Computed values

According to AM05, In substituting for V in A15 V3Sn (Pm-3n) (1 in 24) has a near-Fermi-level density of states (DOS, window half-width ≈ 0.4 eV) of 1.117 states/eV per atom. At the r2SCAN meta-GGA level, a neutral Si vacancy (site 3 of 6) in Sn2Si6C5Ge3 (Pm) (32-atom cell) shows a near-Fermi-level density of states (DOS, window half-width ≈ 0.4 eV) of 0.153 states/eV per atom. At the DFT (PBEsol) level, a neutral Ge-on-Sn antisite in HfSn2GeO8 (Immm) (24-atom cell) shows a strong optical absorption onset E_onset at 10 μm⁻¹ of 3.682 eV, a reflectance at 589 nm of 16.70 %, a refractive index at a wavelength of 589 nm of 2.377, a 589 nm extinction coefficient of 0.100, a refractive index at a wavelength of 193 nm of 2.314 and a 193 nm extinction coefficient of 1.153. At the r²SCAN+D3(BJ) level, a neutral interstitial oxygen atom in Hf8C4N3 (C2/m, no. 12) (30-site supercell, all Δμ = 0 relative to the elemental phases) shows a ΔEf of -5.3 eV. At the DFT (PBEsol) level, Sc3Co2Pd (P4/mmm, no. 123) shows a total magnetic moment per atom of 0.1 μB/atom. At the r²SCAN+D3(BJ) level, AgSbGa2S5 (P3m1) (remark: doubtful: it includes the strain energy of another functional's geometry) shows a formation energy of -0.5 eV per atom. At the r²SCAN+rVV10 level, a (100) slab of CaRuSn (P4/nmm, no. 129) (9.0 Å thick) shows a WF of 3.7 eV. According to r2SCAN meta-GGA, a neutral Bi-on-Ni antisite in AuNiBi2 (P-3m1) (36-atom cell, from the pure elements) (remark: doubtful) has a ΔEf of 1.9 eV. According to r2SCAN meta-GGA, Sc substituting for Ta (site 3 of 3) in Ta5Ru3 (P4/mmm) (1 in 20) has a cell parameter a of 3.161 Å, a c of 13.10 Å, an average of the 14 shortest interatomic distances from the doping site of 2.981 Å and a relative change in volume per atom of 0.378 %. According to HISS, a (10-10) slab of HfPtGe (P-62m, no. 189) (5.8 Å thick) has a theoretical band gap Eg of 0.0 eV. According to DFT-LDA, a neutral ruthenium-site vacancy in ZrRu2Si2 (I4/mmm, no. 139) (25-site supercell, all Δμ = 0 relative to the elemental phases) (remark: doubtful: it includes the strain energy of another functional's geometry) has a ΔEf of 2.2 eV. According to DFT (PBEsol), a (100) slab of Cs2PbBr4 (C2/m, no. 12) (18.7 Å thick) has a surface energy σ of 0.1 J m-2. According to LAK, Rb2AgAuH6 (I4/mmm, no. 139) has a reciprocal of the direction-averaged inverse hole effective mass of 0.480 m₀. At the HSE06+D3(BJ) level, a neutral selenium-site vacancy (site 2 of 6) in Hf2Se3Te (Cm, no. 8) (36-atom supercell) shows a theoretical largest spacing between adjacent energy levels near the Fermi level of 0.686 eV and a theoretical E_gap (HOMO-LUMO) of 0.000 eV. According to HSE06 hybrid DFT, chlorine incorporated on the carbon sublattice in Ti6CSb2 (P-62m, no. 189) (1 out of 6) has a substitution energy of 1.2 eV. According to DFT (PBEsol), La2PtSe (R-3m, no. 166) has a theoretical band gap Eg of 0.0 eV.